DFT results

DFT (r2SCAN) predicts that Tl₉BiTe₆ in I4/m, #87 (spin polarization neglected) has a formation energy of -0.38 eV per atom.

r2SCAN+rVV10 gives GaAlSeS₂ in P3c1, #158 a formation energy of -0.97 eV per atom.

DFT (r2SCAN) predicts that Y₃Ga₃Mo₂O₁₂ in Ia3̄d, #230 has a formation energy of -2.70 eV per atom.

r2SCAN+U gives PbMo2O8 in I-4 a formation energy of -1.55 eV per atom.

hybrid DFT (HSE06) predicts that fluorite-type SnO₂ has a formation energy of -1.38 eV per atom. When SnO2 (tetragonal, P42/mnm) is measured, the formation enthalpy is -577.63 kJ/mol, or -1.9956 eV/atom (298 K).

r2SCANh predicts that Rb₂Li₂BaNiAs₂S₂ in Pmma, #51 has a formation energy of -1.18 eV per atom.

r2SCAN+rVV10 gives CsInSe₂ in R3̄m, #166 (spin polarization neglected) a formation energy of -1.04 eV per atom.

r2SCAN+rVV10 gives CuNi2GeTe8 in P-3m1 a formation energy of -0.10 eV per atom.

DFT (r2SCAN) gives TiO₂ in C2/m, #12 a formation energy of -3.27 eV per atom. In the lab, TiO2 (phase not stated) shows a formation enthalpy of -939.7 kJ/mol, or -3.246 eV/atom (298.15 K).

DFT-PBEsol gives Hf₂TaNbC₄ in R3̄m, #166 a formation energy of -0.85 eV per atom.

DFT (r2SCAN) predicts that La2Be30Si3 in P-6 has a formation energy of -0.08 eV per atom.

r2SCAN+rVV10 gives CsC₅ in C2/m, #12 a formation energy of -0.05 eV per atom.

r2SCAN+rVV10 gives PdTe2 in P-3m1 (no spin) a formation energy of -0.35 eV per atom. Experimentally, PdTe2 (P-3m1) has a formation enthalpy of -75.75 kJ/mol (298.15 K, solution calorimetry).

DFT (r2SCAN) gives BiMg16Zr7O32 in P2/m a formation energy of -3.08 eV per atom.

DFT (r2SCAN) gives Hf₄SbN₄Te in P2/m, #10 a formation energy of -1.54 eV per atom.

rev-vdW-DF2 gives NdReBr in R3̄m, #166 a formation energy of -0.86 eV per atom.

r2SCAN+rVV10 predicts that Rb₃Mg₂ICl₆ in I4/mmm, #139 has a formation energy of -2.17 eV per atom.

PBE0 gives Al₂PI₂Br in I4̄, #82 a formation energy of -0.82 eV per atom.

DFT (r2SCAN) predicts that Nb₂Mo₂O₁₁ in P1̄, #2 has a formation energy of -2.45 eV per atom.

DFT (r2SCAN) gives Zn₄Fe₂Al₃Ta₃N₁₂ in Pc, #7 a formation energy of -0.86 eV per atom.

DFT (r2SCAN) predicts that Ca₂La₂NiO₇ in C2, #5 has a formation energy of -2.90 eV per atom.

HSE06+D3 predicts that RbMo₂O₄F₅ in Pnma, #62 has a formation energy of -2.35 eV per atom.

r2SCANh gives TlLa₁₅In₁₅IrO₄₈ in P1, #1 a formation energy of -2.68 eV per atom.

HSE06+D3 gives InNHF in P3̄m1, #164 a formation energy of -0.97 eV per atom.

DFT (r2SCAN) gives KNi₁₀Ge₅ in P4/mmm, #123 a formation energy of -0.16 eV per atom.

DFT (r2SCAN) gives LaRuPtSi₂ in P4/nmm, #129 a formation energy of -1.07 eV per atom.

DFT-PBEsol gives La₃BN₃ in P4/mmm, #123 a formation energy of -1.26 eV per atom.

r2SCAN+rVV10 gives Ba₂BiAlSeS₄ in Pnma, #62 a formation energy of -1.67 eV per atom.

DFT (r2SCAN) gives ZnNi(CN)₄ in P4₂/mcm, #132 a formation energy of 0.17 eV per atom.

r2SCAN+rVV10 predicts that K2TcO3F3 in P3m1 has a formation energy of -2.36 eV per atom.

DFT (r2SCAN) predicts that NaNi7Mo8O32 in P1 has a formation energy of -1.84 eV per atom.

r2SCAN+rVV10 gives CsHf4N5 in R-3m a formation energy of -1.71 eV per atom.